DFT results

| Crystal | Space group | System | Theory | E_form [eV atom⁻¹] |
|---|---|---|---|---|
| Nb₆Si₅ | Ibam | - | r²SCAN | -0.6 |
| Cs2Ti6O13 | C2/m | no spin | HSE06 | -3.0 |
| W₂Be₃Si | R3̄m | - | r²SCAN | -0.3 |
| Pt₃Ga₂Si₄ | P3̄m1 | - | r²SCAN | -0.5 |
| HgZn2Ge3I12 | P1 | - | r²SCAN | -0.4 |
| NaLiMgGeSe₄ | I4̄ | - | r2SCAN+rVV10 | -1.0 |
| HgSi₂O₄ | P3m1 | - | HSE06 | -2.5 |
| Y₃AlSi₅ON₁₀ | P2 | - | r2SCAN0 | -1.7 |
| KCr₄S₈ | R3̄m | - | r²SCAN | -0.9 |
| Mg₂Pt₂Ru₃IrO₁₆ | Imm2 | - | r²SCAN | -1.3 |
| CsSc₂₅Hf₅Se₃₂S₁₆ | P2/m | - | r2SCAN+rVV10 | -1.9 |
| TlSi₁₅As | P3m1 | - | r²SCAN | 0.0 |
| MgSc₆N₇ | R3̄ | - | r²SCAN | -1.9 |
| Ge₉Se₁₆F₄ | I4̄ | - | r2SCAN+rVV10 | -0.7 |
| Nb₂WMoO₁₁ | P2₁/m | - | r2SCAN+rVV10 | -2.5 |
| CsRb₂Sc₂AlF₁₂ | P1̄ | - | r²SCAN | -3.8 |
| CoSn₄ | Ccce | - | r²SCAN | 0.1 |
| As₂O₅Te | C2/c | - | r²SCAN | -1.2 |
| Nb₂AuC | R3̄m | - | r²SCAN | -0.5 |
| FeOF | Pnma | - | r2SCAN+U | -2.1 |
| LiAlSi₂As₄ | P4̄2c | - | r²SCAN | -0.3 |
| LiGdHg₇Cd₇Te₈Se₈ | P1 | - | r2SCAN+rVV10 | -0.5 |
| CaCd(AsO₄)(OH) | C2/c | - | r²SCAN | -1.9 |
| MgFeO2 | I41/amd | - | r²SCAN | -2.1 |
| Ag₅Fe₄Ga₃Se₁₂ | P1 | - | r²SCAN | -0.4 |
| Cs15AgPd8I16Cl32 | C2 | - | HSEsol | -1.2 |
| HfMo₂N₄ | Pnnm | - | r²SCAN | -1.1 |
| iridium diboride (IrB₂) | Pmmn | - | r²SCAN | -0.1 |
| aluminium monotelluride (AlTe) | P6̄m2 | - | HSE06+D3 | -0.4 |
| La2Ti3O9 | C2/m | - | r²SCAN | -3.5 |
| Sr₅CuIn₂ | Ima2 | - | r²SCAN | -0.3 |
| CrSn₆Ge₆Te₁₃ | R3 | - | r²SCAN | -0.1 |